Calculated properties

At the DFT (r2SCAN) level, hexagonal CsF9Zn3 [P6/mmm] shows a maximum ρλ over the transport axes of 28.3 ×10⁻¹⁶ Ω m². According to r2SCAN+rVV10, monoclinic BaCuSbSe3 [P2_1/m] has a computed electronic band gap of 0.72 eV. At the DFT (r2SCAN) level, rhombohedral PdSc2Zn16 [R3m] shows an EFG tensor eigenvalue Vzz for Pd of -0.46 ×10²¹ V/m², a ηQ(Pd) of 0.00, an absolute value of the nuclear quadrupole coupling constant of palladium of 7.32 MHz and a maximum palladium nuclear quadrupole resonance (NQR) frequency of 2.20 MHz. At the DFT (r2SCAN) level, Nb2FeIr5 [Amm2] shows an electron occupation of the 4d subshell per niobium atom of 4.2, a mean energy of the filled niobium 4d states measured from the Fermi level of -3.30 eV, an electron occupation of the 3d subshell per iron atom of 6.6, a mean energy of the filled iron 3d states measured from the Fermi level of -2.90 eV, an electron occupation of the 5d subshell per iridium atom of 7.9 and a mean energy of the filled iridium 5d states measured from the Fermi level of -3.53 eV.